Simulation summary

We ran r²SCAN on the (001) Cu$_{2}$BaSi$_{2}$O$_{7}$ surface [No. 62] (2 O termination above 2 Cu) and found that its displacement of surface oxygen atoms away from the middle of the slab is 0.06 Å. When a neutral O vacancy in Ba2SrIrO6 [C2/m] (site 4i at 0.28 0 0.22, O-rich) is calculated with r²SCAN, the E$_{form}$ is 3.21 eV. We ran r2SCAN with HSE06 band edges on a chromium substitutional on zinc (CrZn) in Be$_{3}$ZnTe$_{4}$ [No. 215] and found that its free-to-bound emission linewidth at 300 K (hole capture in charge state -1) is 0.22 eV. When the (001) RuSb surface [No. 62] (Sb termination above Ru) is calculated with r²SCAN, the γ$_{surf}$ is 1.48 J/m^2. When the selenium vacancy (VSe) in β-GaSe is calculated with r2SCAN+rVV10 with HSE06 band edges, the free-to-bound emission linewidth at 300 K (hole capture in charge state -1) is 0.34 eV. When a nitrogen substitutional on oxygen (NO) in ScO$_{2}$ [No. 12] (Wyck. 4i, x/a = 0.4, y/b = 0, z/c = 0.55) is calculated with r2SCAN with HSE06 band edges (remark: further charges may be stable), the no-phonon line energy for electron trapping by the defect in charge state 0 is 2.81 eV, the lattice relaxation energy for electron capture by the 0 charge state is 1.00 eV, the mean energy of the phonons coupled to electron capture by a center of charge 0 is 85 meV, the lower limit on the Huang–Rhys factor for electron capture by a center of charge 0 is 11.7, the classical electron capture barrier for charge state 0 is 0.83 eV and the luminescence band maximum for radiative capture of an electron by the defect with charge 0 is 1.82 eV. We ran HSE06 on the oxygen vacancy (VO) in WBaO$_{4}$-II (on the 4e position, fractional coordinates 0.22, 0.73, 0.55) (remark: further charges may be stable) and found that its (2+/0) charge transition level above the VBM is 3.81 eV and its (2+/0) charge transition level below the CBM is 1.32 eV. We ran HSE06 on the random-alloy phase of Y$_{1.75}$Gd$_{0.25}$Ti$_{2}$O$_{7}$ [No. 227] and found that its computed electronic band gap is 4.48 eV.